We ran r2SCAN+rVV10 on PtVTe4 (space group P2/m) and found that its minimum Pt–Te interatomic distance is 2.68 Å and its minimum V–Te interatomic distance is 2.73 Å.
When KC2O2N7 (space group P21/c) is calculated with r²SCAN, the d_NN(N–N) is 1.13 Å, the minimum O–N interatomic distance is 1.23 Å, the minimum C–N interatomic distance is 1.33 Å and the minimum K–O interatomic distance is 2.83 Å.
We ran r²SCAN on W2CrIr9 (space group P4/mmm) and found that its minimum W–Ir interatomic distance is 2.66 Å, its d_NN(Ir–Ir) is 2.72 Å and its minimum Cr–Ir interatomic distance is 2.73 Å.
When Ho4Ni10Ga21 (space group C2/m) is calculated with r²SCAN, the minimum Ni–Ga interatomic distance is 2.34 Å and the minimum Ho–Ga interatomic distance is 2.85 Å.